According to WC, Sb substituting for S (site 3 of 5) in Pb3Zn2S5 (space group Cm) (1 in 15) (remark: doubtful) has a total magnetic moment per cell of 0.263 Bohr magnetons and a largest on-site spin moment of 0.034 Bohr magnetons.
According to r²SCAN+rVV10, the Sb_Co defect in Li2CoSnS4 (space group Pc, monoclinic) (substituted fraction x = 1/4) has a total magnetic moment per cell of 8 Bohr magnetons and a largest on-site spin moment of 2.440 Bohr magnetons.
According to DFT-r2SCAN, the Ni_In^{0} defect in LiZrNiIn (space group F-43m, cubic) (32-site supercell) has a total magnetic moment per cell of 3 Bohr magnetons and a largest on-site spin moment of 1.140 Bohr magnetons.
According to PBEsol+SOC, the Ru_W defect in tetragonal barium tungstate (25% Ru doping) has a total magnetic moment per cell of 1.995 Bohr magnetons, a largest on-site spin moment of 1.027 Bohr magnetons and a max. abs. orbital moment on a single atom of 0.061 Bohr magnetons.